Crystal & Case & Functional & Remark & Unsigned vacuum potential jump ΔV_vac between opposite faces [eV] & IE shift vs. bare film (from bulk Ev, avg. of both faces) [eV] \\
\hline
substrate-free ZrO2 film 6 cation layers thick, cut parallel to the (010) plane of the monoclinic P21/c crystal & with 2 HCl taken up on each face per 27 Å² cell & r2SCAN+rVV10 & not checked against measurements; sensitive to the arrangement of H & 0.00 & 0.45 \\